DFT results

Formula; Case; Theory; Remark; Result
GaN (wurtzite), Zn content 16.7% and Si content 16.7% of cation sites; (0001) film at 0% biaxial strain, one quasi-random Ga32Zn8Si8N48 cell; DFT (r2SCAN); not checked against measurements; "lattice constant a 3.155 Å; lattice constant c 5.138 Å"
H2 adsorbed on Ru(10-15) precovered with 2.4 (Cp) per nm²; 1.69 nm² cell; rev-vdW-DF2; "this method missed its lab check on clean surfaces; the search may have missed a lower arrangement of the layer"; adsorption energy (negative if bound) -0.53 eV